With r2SCAN+U+rVV10, we obtain for WRb2Br2Cl4 in I4/mmm a mh* (ab plane) of 7.8 mₑ and a c-axis hole mass mh,c of 6.6 mₑ. With r2SCAN meta-GGA, we obtain for Mn2Pd2Pt in Immm an abs(m_spin) on Mn (SOC) of 4.07 μB. Calculations on AgPt5Ni4 in P4/mmm with r2SCAN meta-GGA yield a shortest Ni–Pt distance of 2.59 Å and an Ag–Ag nearest-neighbor distance of 2.73 Å. With HSE06 hybrid DFT, we obtain for Hg3CdS4 in I-42m a theoretical band gap of 0.82 eV. With r2SCAN meta-GGA, we obtain for SnCu2Y2Si in P-6m2 a DOS at EF of 0.34 per eV per atom. Calculations on In2Pd2Y in P4/nmm with r2SCAN meta-GGA yield an occupation n_4d per Y atom of 1.8, a barycentre of the filled part of the Y 4d band referenced to the Fermi energy of -2.24 eV, an occupation n_4d per Pd atom of 9.3, a barycentre of the filled part of the Pd 4d band referenced to the Fermi energy of -3.21 eV, an occupation n_5s per In atom of 1.1 and a barycentre of the filled part of the In 5s band referenced to the Fermi energy of -6.02 eV. With r2SCAN meta-GGA, we obtain for Ir7Tb4Ge6 in Im-3m a partial DOS of Tb 5d states at EF per eV and Tb atom of 0.36, a partial DOS of Ir 5d states at EF per eV and Ir atom of 0.35, a partial DOS of Ge 4s states at EF per eV and Ge atom of 0.009 and a partial DOS of Ge 4p states at EF per eV and Ge atom of 0.12. With r2SCAN meta-GGA, we obtain for Ir3RhTi4 in I4/mmm an average QTAIM atomic volume of Ti of 9.1 Å3, an average QTAIM atomic volume of Rh of 18.5 Å3 and an average QTAIM atomic volume of Ir of 21.3 Å3. Calculations on W3BiTl2O12 in R-3m with r2SCAN meta-GGA yield a plasma frequency of 0.75 eV, an RMS Fermi velocity of 1.40 ×10⁵ m/s, a resistivity–mean free path product (ρλ) of 135 ×10⁻¹⁶ Ω m², a minimum plasma frequency of 0.64 eV, a max. plasma freq. of 0.80 eV and a product of resistivity and electron mean free path along the most favourable axis of 121 ×10⁻¹⁶ Ω m². Calculations on V2Nb2SrO11 in R-3m with r2SCAN meta-GGA yield a shear modulus G of 41.9 GPa, an E of 110 GPa, a Poisson ratio of 0.32, a volumetric mass density of 3.82 g/cm^3, a bulk modulus of 97.4 GPa and an A^U of 0.53. With r2SCAN meta-GGA, we obtain for Zn4Ga4Al3 in P-1 a spectral width of the indefinite-permittivity range of 0.00 eV and an interband ε2 averaged over 800–2500 nm of 74. With r2SCAN+rVV10, we obtain for C18H10F6 in P-1 an average electron effective mass of 0.66 mₑ. With r2SCAN meta-GGA, we obtain for LiCeAgSe3 in P21/m a mean atomic volume of 22.0 Å^3/atom. With r2SCAN+rVV10, we obtain for In2CaSe4 in Cccm an absolute value of eQV_zz/h at the indium nucleus of 152 MHz and an In NQR frequency ν_NQR (highest line) of 24.3 MHz. With r2SCAN meta-GGA, we obtain for Ta6NbAl in Pm-3 an electric field gradient (EFG) Vzz at tantalum nuclei of 20.8 ×10²¹ V/m², an electric field gradient asymmetry η at the tantalum nucleus of 0.96, an absolute value of eQV_zz/h at the tantalum nucleus of 1598 MHz, a Ta NQR frequency ν_NQR (highest line) of 309 MHz, an electric field gradient (EFG) Vzz at niobium nuclei of 0.00 ×10²¹ V/m² and an electric field gradient (EFG) Vzz at aluminum nuclei of 0.00 ×10²¹ V/m². With r2SCAN meta-GGA, we obtain for Ga3Zn4La2Ge in P-4m2 an occupation n_5d per La atom of 2.4, a barycentre of the filled part of the La 5d band referenced to the Fermi energy of -2.45 eV, an occupation n_4f per La atom of 0.2, a barycentre of the filled part of the La 4f band referenced to the Fermi energy of -1.58 eV, an occupation n_3d per Zn atom of 9.9 and a barycentre of the filled part of the Zn 3d band referenced to the Fermi energy of -7.63 eV.